Calculated properties

Ba2TiOF6 (No. 12); r2SCAN+U+rVV10; smallest splitting between the lowest and next conduction bands near the conduction band minimum 0.06 eV; lightest principal electron mass 8.00 mₑ; abs(E_c↑ − E_c↓) 0.00 eV; splitting between the lowest and next conduction bands at the conduction band minimum 0.13 eV; minimum splitting between the top two valence bands near the VBM 0.02 eV; energy separation between the VBM and the opposite-spin valence band edge 0.00 eV